Crystal, Space group, Theory, Volume-normalized absorption cross section of a small nanosphere in water (400–700 nm) [μm²/μm³], Volume-normalized absorption cross section of a small nanosphere in water (700–1350 nm) [μm²/μm³]
In6Pt4Sr, "I-42m, No. 121", r²SCAN, 9.3, 3.0